Q: What does LDA give for a sheet of NbW3Te2S2Se4 (remark: doubtful: it includes the strain energy of another functional's geometry)?
A: The mixing energy relative to isostructural NbW3S4Se4 and NbW3Te4Se4 sheets is 7.265 meV atom⁻¹.